Computed values

yttrium zirconium tantalum arsenide Y₄Zr₃TaAs₄ (C2/m, no. 12) by PET-OMat-S (machine-learned potential) => shear modulus (VRH average) 50.46 GPa, Young's modulus (Voigt–Reuss–Hill average) 128.3 GPa, maximum zone-centre phonon frequency ω_max of the modelled cell 246.3 cm-1, ΔH_mix relative to YZrAs (I4/mmm) and YTaAs (I4/mmm) 12.85 meV/atom, polycrystalline Poisson's ratio ν (Hill average) 0.271, isotropic aggregate V_P 4.779 km/s
titanium tantalum tungsten silicide TiTaW₂Si₂ (Fmm2, no. 42) by MACE-MPA-0 (machine-learned potential) => shear modulus (VRH average) 124.4 GPa, Young's modulus (Voigt–Reuss–Hill average) 323.2 GPa, polycrystalline Poisson's ratio ν (Hill average) 0.298, isotropic aggregate V_P 5.998 km/s, transverse wave speed c_T in a polycrystalline solid 3.215 km/s, Debye characteristic temperature from elastic data 433.4 K